Computed values

Task: estimate the LAK on r2SCAN geometries result for an O atom (bonded to 3 In and 1 Zn at 2.02 to 2.16 Å) in amorphous InGaZnO4 of low density (4.75 g/cm³) (defect-free, quenched sample 6) (remark: such values missed their lab check; a learned potential made the glass; the sign means little, as η is near 1).
Answer: NQCC C_Q for ¹⁷O 1.63 MHz

Q: What does RPBE ΔSCF on r2SCAN+rVV10 geometries give for a C atom (in C2H5Al; bonded to 2 H, C and Al) of reacted AlEt3 (split into C2H5Al (on Co and Si) and 2 × C2H5 (on Si)) on adsorbate-free CoSi2(111) cut to expose an intact Si-Co-Si sandwich layer (coverage 0.91 per nm²) (remark: not checked against measurements; other products may be lower)?
A: The core-level C 1s binding-energy shift (relative to C bonded to 2 H, C and Al in gaseous AlEt3, after adding the adsorbate-free surface's work function) is -1.00 eV.

Q: What does r²SCAN give for an O atom (bonded to 2 In and 1 Zn; 2.94 Å from the defect) at an O vacancy holding two H (charge 0; as two H on metals; the missing O was bonded to 1 In, 1 Ga and 2 Zn; nearest metals Zn at 1.9 Å, Ga at 1.9 Å, Zn at 2.2 Å, In at 2.8 Å and Ga at 3.4 Å) in amorphous In-Ga-Zn-O (In:Ga:Zn = 3:1:2) (remark: not checked against measurements; a learned potential made the glass; with the core hole its sign may differ)?
A: The ΔE_B(O 1s, initial state) with respect to the pristine-film O average is -0.81 eV and the initial-state contribution to the O 1s binding energy shift, referenced to the same atom with no defect present is -0.25 eV.

Q: What does r2SCAN+rVV10 give for one Ni atom on free-standing monolayer 1T-PtSe2 with one Pt vacancy (at the transition state for passing through)?
A: The deformation energy, E_def, of the 2D sheet is 1.84 eV.

Q: What does optB88-vdW//rev-vdW-DF2 give for Rh(C2H5)(CO)2(ads) → Rh(CO)2(ads) + C2H5(ads) on mixed-terminated (Al/Rh) RhAl(110) (remark: this method puts whole depositions too far uphill)?
A: The ΔE_r (each adsorbed species calculated separately) is -0.19 eV.

Q: What does PBE0-D3(BJ) on r2SCAN+rVV10 geometries give for one Cl2 molecule in a-Si4O5N2 (remark: not checked against measurements; a learned potential made the glass; for the intact gas, which may also react with the glass)?
A: The dissolution energy at the most favourable site (referenced to the free gas, negative for binding, 5-cell median) is -0.12 eV.

Q: What does HISS give for a C DB backed by three Si atoms near the interface of SiO2 with the polar faces of 4H-SiC, interface model 3 (0.9 Å into the 4H-SiC from interface 2, the C face, (000-1), of 4H-SiC against SiO2) (remark: one site in one model; one charge is only metastable; the same calculation in HSE06 failed its lab check)?
A: The position of the +1/0 charge transition level relative to the valence-band maximum of 4H-SiC is -0.09 eV.

Q: What does LAK on r2SCAN geometries give for the F-43m GaAs host with silicon incorporated at 1.56% of the gallium lattice positions (3.4×10²⁰ cm⁻³) (periodic array of neutral dopants, at the undoped r2SCAN lattice, no spin-orbit coupling) (remark: not checked against measurements; the sampled k-points may miss some valleys)?
A: The Fermi energy measured from the bottom of the conduction band in the dopant-free host with as many added electrons and a uniform neutralizing background is 0.479 eV.

Q: What does HISS give for a threefold-coordinated Ga with a dangling bond, bonded to two As and one O, near the interface of Al2O3 on the Ga-terminated GaAs(001) surface (0.8 Å into the GaAs from interface 1, the upper cation-terminated (001) face of GaAs against Al2O3, total charge 0, reaction: Ga-H + HF → Ga-F + H2) (remark: one path at one site in one model; the start was held apart, and is no minimum; a doubtful saddle; no saddle lies above both ends; not checked against measurements)?
A: The activation energy of the forward reaction is 0.00 eV.

Task: estimate the scalar-relativistic MP2 result for the sulfur–calcium neutral-atom pair in isolation (lowest electronic state found, relative to the separate atoms) (remark: not checked against measurements).
Answer: pair interaction energy at an interatomic distance of 1 Å 81.33 eV, pair interaction energy at an interatomic distance of 1.1 Å 51.93 eV, pair interaction energy at an interatomic distance of 1.2 Å 34.10 eV, pair interaction energy at an interatomic distance of 1.4 Å 15.98 eV, pair interaction energy at an interatomic distance of 1.5 Å 10.23 eV and pair interaction energy at an interatomic distance of 1.6 Å 5.806 eV

Task: estimate the CCSD(T)//ωB97X-D3(BJ) result for the gas-phase dissociative ionization e⁻ + GaF2(OH) → GaF(OH)⁺ + F + 2 e⁻ (remark: not checked against measurements).
Answer: 0 K thermochemical threshold energy 13.81 eV

Q: What does HSE06 give for interstitial H near the interface of Al2O3 on As-terminated In0.5Ga0.5As(001) (1.3 Å into the In0.5Ga0.5As from interface 2, the lower As-terminated (001) face of In0.5Ga0.5As against Al2O3, bonded to 1 As at charge +1, bonded to 1 As at charge -1) (remark: one site in one model; a charge may be bound only by the small cell)?
A: The net spin magnetic moment in charge state 0 is 1 μ_B, the shortest bond length of the H atom, to As, charge state 0 is 1.515 angstrom, the IAO charge of the H atom, charge state 0 is 0.01 e and the largest Hirshfeld atomic magnetic moment, on As, in charge state 0 is 0.29 μ_B.

Task: estimate the scalar-relativistic MP2 result for the nitrogen–nickel neutral-atom pair in isolation (lowest electronic state found, relative to the separate atoms) (remark: not checked against measurements; far from CCSD(T), as second order isn't enough).
Answer: pair interaction energy at an interatomic distance of 1.2 Å 1.432 eV, pair interaction energy at an interatomic distance of 1.3 Å -2.405 eV and pair interaction energy at an interatomic distance of 1.4 Å -4.268 eV

Task: estimate the r2SCAN on r2SCAN+rVV10 geometries result for a free-standing (001) film of 6 cation layers cut from β (C2/m) Ga2O3 (indexed on a 12.2 × 3.0 × 5.8 Å cell, in-plane lattice relaxed, with areas as cut, bare) (remark: not checked against measurements).
Answer: γ_surf (mean of both faces) 1.60 J m⁻², energy relative to the bulk β (C2/m) phase 310.4 meV per cation and abs. face-to-face vacuum-level offset 0.00 eV

Q: What does PBEsol ΔSCF on r2SCAN+rVV10 geometries give for a C atom (bonded to H and 2 C; one of 2 alike) of intact adsorbed MgCp2 on bare (010) surface of NiSi (space group Pnma, b < a and b < c) (coverage 0.89 per nm²) (remark: not checked against measurements; the thin slab distorts; the surface is metastable, as it has a lower form; partly dissociated, with a bond stretched by over 18%; at best metastable, as a reacted form is lower)?
A: The core-level C 1s binding-energy shift (relative to C bonded to H, 2 C and Mg in gaseous MgCp2, after adding the adsorbate-free surface's work function) is -0.93 eV.

Task: estimate the optB88-vdW//rev-vdW-DF2 result for SiO adsorbed on Ru(10-11) (remark: the same calculation in rev-vdW-DF2 missed its lab check).
Answer: adsorption energy, with more negative values meaning stronger binding -3.34 eV and formation energy referenced to gas-phase H2O, SiH4 and H2 -2.12 eV